Calculated properties

Formula	System	Theory	Remark	¹⁷O C_Q [MHz]
underdense amorphous InGaZnO₄ of density 5.53 g/cm³	O atom (bonded to 2 In and 2 Zn; 3.06 Å from the defect) at interstitial H (charge -1; as a hydroxyl; nearest metals In at 2.5 Å, In at 2.7 Å, Zn at 2.7 Å, In at 2.7 Å and In at 2.9 Å)	LAK on r2SCAN geometries	such values missed their lab check; a learned potential made the glass; metals trap two of the electrons, and in HSE06 such forms are almost never as stable as charge +1; includes a lasting rearrangement of the glass	-2.18
a-In–Ga–Zn–O with cation ratio In:Ga:Zn = 1:3:2	O atom (bonded to 2 Ga and 1 Zn at 1.85 to 1.88 Å), defect-free, melt-quenched sample 4	r2SCAN with semicore states	such values missed their lab check; a learned potential made the glass	5.98